First-principles data

Task: estimate the hybrid DFT (HSE06) result for an O vacancy with added NH near the interface of amorphous SiO2 on amorphous InGaZnO4 (0.7 Å into the amorphous InGaZnO4 from interface 2) (remark: one site in one model; a metastable level; the glass itself may hold the carrier; the passivant doesn't stay bonded at the defect; this method missed its lab check).
Answer: transition level above valence band of amorphous InGaZnO4 (+2/+1) 1.84 eV

Q: What does DFT (r2SCAN) give for nitrogen substituting for oxygen near the interface of amorphous Al2O3 on amorphous InGaZnO4 (5.2 Å into the amorphous Al2O3 from interface 2, at a site bonded to 3 Al) (remark: one site in one model; a metastable level in HSE06; the glass itself may hold the carrier; includes a wider rearrangement of the stack; not converged with the cell's size; an unsure charge correction; the same calculation in HSE06 missed its lab check)?
A: The transition level above valence band of amorphous InGaZnO4 (+3/+2) is 0.94 eV.

Q: What does TASK give for interstitial O near the interface of amorphous HfO2 on amorphous InGaZnO4 (1.1 Å into the amorphous HfO2 from interface 2, bonded to 1 Hf + 1 O + 1 Zn at charge +2, bonded to 3 Hf at charge -2) (remark: one site in one model; a metastable level in HSE06; the glass itself may hold the carrier; the same calculation in HSE06 missed its lab check)?
A: The transition level above valence band of amorphous InGaZnO4 (-1/-2) is 0.91 eV.